{"formula": "diamond cubic Si", "sg": "Fd-3m", "case": "interstitial Re, charge -1, spin 1, about Td symmetry, nucleus: Si with 4 Si at 2.35 to 2.36 Å, 4.49 Å from the atom with the most spin, mean of 12 alike", "xc": "r²SCAN on HSE06 geometries", "remark": "sensitive to the k-mesh; the isotropic part lacks core polarization", "Si-29 contact hyperfine constant [MHz]": -12.1, "anisotropic ²⁹Si hyperfine constant b (A∥ = a + 2b) [MHz]": -0.23}